MgGa2GeSb4 in I-4, no. 82, (110) facet / r²SCAN / E_surf 0.5 J/m2
CaCo2O4 in P2_1/m, no. 11, (12-2) facet, spin-unpolarized / r²SCAN+rVV10 / E_surf 1.6 J/m2
Ga3AlN4 in Pm, no. 6, (011) facet / r²SCAN / E_surf 2.0 J/m2
(SF3)(BF4) in P-4, (201) surface / r²SCAN+rVV10 / E_surf 0.1 J/m2
fluorite-type PtGa2 in Fm-3m, (111) surface / r²SCAN / E_surf 1.0 J/m2
Cs2RbGaOS2 in P2_1/c, no. 14, (011) facet / r²SCAN / E_surf 0.2 J/m2
Cs16NaLi7Ta8O32 in P1, no. 1, (100) facet / r²SCAN / E_surf 0.2 J/m2
Li4Ag2Te3 in P-3m1, (01-11) surface / r²SCAN+D4 / E_surf 0.3 J/m2
HfZrAl5Si in Pmm2, (101) surface / r²SCAN / E_surf 1.7 J/m2
ZnMnS2 in I-42d, no. 122, (102) facet / r²SCAN / E_surf 0.6 J/m2
GdFeNi4 in Cmmm, no. 65, (001) facet / r²SCAN / E_surf 2.2 J/m2
TiNiZn2 in Fm-3m, no. 225, (211) facet, spin-unpolarized / r²SCAN / E_surf 1.6 J/m2
wurtzite aluminium phosphide in P6_3mc, no. 186, (11-20) facet / r²SCAN / E_surf 0.9 J/m2
In4GaN5 in P21, (20-1) surface / r²SCAN+rVV10 / E_surf 1.8 J/m2
Sr2OCl2 in Ibam, no. 72, (211) facet / r²SCAN / E_surf 0.4 J/m2
RbPbNb3MoO12 in R3m, (10-14) surface / r²SCAN / E_surf 0.6 J/m2